First-principles data

compound & symmetry & functional & atomic volume [Å3/atom] \\
\hline
Hf$_{3}$S$_{3}$Se$_{2}$Te & #156 & rVV10 & 25.0 \\
Nb$_{2}$RuCo & #123 & r2SCAN meta-GGA & 14.9 \\